Simulation summary

1. hexagonal HfCoC in No. 189: r2SCAN field gradient Vzz (Hf) -2.57 ×10²¹ V/m², field gradient's asymmetry (Hf) 0.03, quadrupole coupling size (Hf) 209 MHz, highest NQR line (Hf) 44.8 MHz, field gradient Vzz (Co) -0.56 ×10²¹ V/m², field gradient's asymmetry (Co) 0.00
2. orthorhombic Y3AgAu2Zn2In in No. 38: r2SCAN field gradient Vzz (Ag) -3.18 ×10²¹ V/m², field gradient's asymmetry (Ag) 0.52, field gradient Vzz (Zn) -2.31 ×10²¹ V/m², field gradient's asymmetry (Zn) 0.30, quadrupole coupling size (Zn) 6.81 MHz, highest NQR line (Zn) 2.01 MHz
3. orthorhombic MgZr2In5 in No. 55: r2SCAN field gradient Vzz (Mg) 1.09 ×10²¹ V/m², field gradient's asymmetry (Mg) 0.25, quadrupole coupling size (Mg) 5.27 MHz, highest NQR line (Mg) 1.56 MHz, field gradient Vzz (Zr) 0.49 ×10²¹ V/m², field gradient's asymmetry (Zr) 0.98
4. hexagonal Rb3Se2S in No. 189: r2SCAN+rVV10 field gradient Vzz (Se) 62.3 ×10²¹ V/m², field gradient's asymmetry (Se) 0.00, field gradient Vzz (S) 28.1 ×10²¹ V/m², field gradient's asymmetry (S) 0.00, quadrupole coupling size (S) 47.1 MHz, highest NQR line (S) 23.6 MHz